DFT results

- atomistic model 3 of SiO₂ on the basal planes of 4H-SiC, mean line of the regular Si atoms inside the amorphous SiO2 in a stack: HSE06 ΔSCF (remark: one small model of the interface; the frozen core made Si's shifts 12% too large in test molecules; includes this model's interface dipole) core-level Si 2p binding-energy shift (relative to the mean line inside the 4H-SiC) 2.88 eV